First-principles data

molybdenum nitride (Mo3N2) (space group No. 167) by HSE12 -> D(E) averaged from about 0.2 eV below to about 0.2 eV above EF 0.389 states/eV per atom
Ti-Pd compound Ti5Pd (space group No. 123) by WC -> D(E) averaged from about 0.2 eV below to about 0.2 eV above EF 1.290 states/eV per atom
Ba2Al4Si3As (space group No. 115) by DFT-PBEsol -> D(E) averaged from about 0.2 eV below to about 0.2 eV above EF 0.328 states/eV per atom, Hill shear modulus 32.40 GPa, VRH-averaged elastic modulus E 83.01 GPa, stiffness matrix element C11 100.7 GPa, stiffness matrix element C12 55.68 GPa, stiffness matrix element C13 33.60 GPa
TiSnS3Se (space group No. 8) by vdW-DF-cx+SOC -> D(E) averaged from about 0.2 eV below to about 0.2 eV above EF 0.215 states/eV per atom
barium ruthenium arsenide (BaRuAs) (space group No. 129), under biaxial strain of -2% in the (001) plane by SCAN -> D(E) averaged from about 0.2 eV below to about 0.2 eV above EF 0.635 states/eV per atom
L21 ScCu2In by DFT-HSE06 -> D(E) averaged from about 0.2 eV below to about 0.2 eV above EF 0.284 states/eV per atom, average Fermi velocity 7.406 10⁵ m/s
Hf-Ru compound Hf4Ru (space group No. 87) by r²SCAN+SOC -> D(E) averaged from about 0.2 eV below to about 0.2 eV above EF 1.051 states/eV per atom
Ta-Ru-Al compound Ta2Ru3Al (space group No. 65) by DFT-HSE06 -> D(E) averaged from about 0.2 eV below to about 0.2 eV above EF 0.444 states/eV per atom
SrCaMg4In2Sn2 (space group No. 38) by HSE12 -> D(E) averaged from about 0.2 eV below to about 0.2 eV above EF 0.210 states/eV per atom
vanadium gallium tin carbide (V4GaSnC2) (space group No. 187) by HSE12 -> D(E) averaged from about 0.2 eV below to about 0.2 eV above EF 0.336 states/eV per atom, Hill shear modulus 109.1 GPa, VRH-averaged elastic modulus E 275.3 GPa, stiffness matrix element C11 310.2 GPa, stiffness matrix element C12 81.28 GPa, stiffness matrix element C13 165.9 GPa
hafnium molybdenum nitride (Hf2MoN3) (space group No. 71) by vdW-DF-C09 -> D(E) averaged from about 0.2 eV below to about 0.2 eV above EF 0.359 states/eV per atom
wurtzite manganese monoxide by DFT-PBEsol (remark: not the ground state) -> D(E) averaged from about 0.2 eV below to about 0.2 eV above EF 0.157 states/eV per atom, average Fermi velocity 1.676 10⁵ m/s, spin polarization near the Fermi level 11.38 %, largest local spin magnetic moment μ_spin 4.130 μB; vs lab value: MnO (phase not stated): ordered moment 4.58 μB (for Mn, type-II antiferromagnetic phase)
niobium titanium germanide (NbTi3Ge2) (space group No. 107) by DFT-r2SCAN -> D(E) averaged from about 0.2 eV below to about 0.2 eV above EF 0.737 states/eV per atom
Co-Al compound CoAl2 (space group No. 225), at the lattice parameters of PtAl2 by DFT-PBEsol -> D(E) averaged from about 0.2 eV below to about 0.2 eV above EF 0.722 states/eV per atom, average Fermi velocity 5.121 10⁵ m/s, largest local spin magnetic moment μ_spin 0.000 μB
TiPd4 (space group I4/m) by PBEsol+SOC -> D(E) averaged from about 0.2 eV below to about 0.2 eV above EF 1.006 states/eV per atom
strontium scandium nickel arsenide (SrScNiAs2) (space group No. 119) by SCAN+rVV10 -> D(E) averaged from about 0.2 eV below to about 0.2 eV above EF 0.611 states/eV per atom